Simulation summary

According to r2SCAN+rVV10//rev-vdW-DF2, Si$_{3}$H$_{8}$(ad) → SiH$_{3}$SiH$_{2}$SiH$_{2}$(ad) + H(ad) on Ni/Si-terminated NiSi(111) precovered with 6.9 × 10¹⁴ Cl atoms/cm² (1.16 nm² cell) (remark: the same calculation in rev-vdW-DF2 missed its lab check on clean surfaces' barriers; the layer rearranges into a higher form than its reference, and a lower one may exist) has a reverse barrier referenced to the products adsorbed separately of 0.50 eV.